First-principles data

SrRu2O4 [P2_1/m] by r2SCAN meta-GGA -> volume 12.9 A^3/atom